Calculated properties

Formula; System; Functional; Shortest Mo-Mo distance within the cluster [Å]; Shortest distance to a surface O atom [Å]; Net Bader charge on the cluster [e]; Net Hirshfeld spin moment on the cluster [μB]; Adhesion energy against the free cluster frozen in this shape (positive if bound) [eV]
molybdenum cluster (4 atoms) on SiO2 (α-cristobalite, (101) surface, 4.9 Si-CH3 per nm²); lowest heaped or upright form; r2SCAN+rVV10; 2.16; 2.34; 0.21; 0.0; 1.51